Compound, Space group, System, Functional, V/N [Å3/atom]
tantalum niobium nitride (TaNb₂N₃), #71, under an applied pressure of 4 GPa, r²SCAN, 10.6